First-principles data

Calculations on F on S's site beside a vacancy of S across the layer in free-standing monolayer 2H-WS2 with rev-vdW-DF2 yield a ground-state charge for electron chemical potential at midgap of 0.00 e. Calculations on an adatom of Al on free-standing monolayer GeSe (puckered) with HSE06 hybrid DFT yield a ground-state charge for electron chemical potential at midgap of 1 e, a q$_{max}$ (stable charge states) of 1 e and a q$_{min}$ (stable charge states) of -1 e.